First-principles data

We ran r2SCAN on the (210) surface of orthorhombic Ba2SiO4 (Pnma) and found that its specific surface energy is 0.81 J/m2.
We ran r2SCAN on murdochite-type Ni6MnO8 (100) (Fm-3m, cubic) and found that its specific surface energy is 1.17 J/m2.
When the (100) surface of YF3 (Pm-3m) is calculated with r2SCAN+rVV10 (remark: may be polar), the specific surface energy is 1.92 J/m2.
We ran r2SCAN on spinel Lu2MnSe4 (111) and found that its specific surface energy is 0.71 J/m2.
We ran r2SCAN on LiAsTeO6 (0001) (P-31c, trigonal) and found that its specific surface energy is 0.26 J/m2.
When Sr3(BO3)2 (01-15) (R-3c, rhombohedral) is calculated with r2SCAN, the specific surface energy is 0.80 J/m2.
When Mg3MoN4 (120) (Pmn21, orthorhombic) is calculated with r2SCAN, the specific surface energy is 1.33 J/m2.
We ran r2SCAN on IrAu8 (301) (I4/mmm, tetragonal) and found that its specific surface energy is 1.00 J/m2.
We ran r2SCAN on LT-Mg2NiH4 (111) (spin polarisation off) and found that its specific surface energy is 0.63 J/m2.
When Pt2Si3 (10-12) (P63/mmc, hexagonal) is calculated with PBEsol (remark: perhaps lowered by a distortion), the specific surface energy is 1.32 J/m2.
We ran r2SCAN on Y3Si (210) (Pnma, orthorhombic) and found that its specific surface energy is 1.30 J/m2.
We ran r2SCAN+rVV10 on Pt2S3 (0001) (R-3m, rhombohedral) and found that its specific surface energy is 0.21 J/m2.
We ran r2SCAN on BaSr7MnTi7O24 (10-11) (R3m, rhombohedral) and found that its specific surface energy is 1.27 J/m2.
When half-Heusler LiGaSi (331) is calculated with r2SCAN (remark: may be polar), the specific surface energy is 1.02 J/m2.
When ScCuAl (001) (Amm2, orthorhombic) is calculated with r2SCAN, the specific surface energy is 1.62 J/m2.
When V8Ga (21-31) (R-3, rhombohedral) is calculated with r2SCAN, the specific surface energy is 2.44 J/m2.
When CsCuCoF6 (111) (C2/c, monoclinic) is calculated with r2SCAN (remark: may be polar), the specific surface energy is 0.46 J/m2.
We ran r2SCAN on InTi4N3 (0001) (P63/mmc, hexagonal) and found that its specific surface energy is 1.78 J/m2.
We ran r2SCAN+U+rVV10 on Sr2Ag2O5 (001) (Pna21, orthorhombic) and found that its specific surface energy is 0.90 J/m2.
When HfZrC (31-1) (C2/m, monoclinic) is calculated with r2SCAN, the specific surface energy is 1.88 J/m2.
When Se2I2 (311) (Aea2, orthorhombic) is calculated with r2SCAN+rVV10, the specific surface energy is 0.21 J/m2.
When MgNi4As2 (101) (P42/mnm, tetragonal) (spin polarisation off) is calculated with r2SCAN, the specific surface energy is 1.27 J/m2.
We ran r2SCAN on BiInS2 (111) (Cmcm, orthorhombic) and found that its specific surface energy is 0.19 J/m2.
We ran r2SCAN on ZrTi3C2 (0001) (R-3m, rhombohedral) and found that its specific surface energy is 2.43 J/m2.
We ran r2SCAN on V2Ru3In (001) (P4/mmm, tetragonal) and found that its specific surface energy is 1.55 J/m2.
When KBiTe2 (21-34) (R-3m, rhombohedral) is calculated with r2SCAN+rVV10, the specific surface energy is 0.38 J/m2.
We ran r2SCAN on the (001) surface of Ta5GaB2 (I4/mcm) and found that its specific surface energy is 2.67 J/m2.
We ran r2SCAN on LaMg2Ni9 (01-15) (R-3m, rhombohedral) and found that its specific surface energy is 1.78 J/m2.
We ran r2SCAN on the (103) surface of Cu3AsO4 (I-42m) (remark: perhaps lowered by a distortion) and found that its specific surface energy is 0.11 J/m2.
When Ca7Sb3N2 (001) (I4/mmm, tetragonal) is calculated with r2SCAN+rVV10, the specific surface energy is 0.52 J/m2.
We ran r2SCAN on Fe2Al3 (001) (I4/mmm, tetragonal) and found that its specific surface energy is 1.21 J/m2.
We ran r2SCAN on the (210) surface of half-Heusler ScPdBi (F-43m) and found that its specific surface energy is 1.19 J/m2.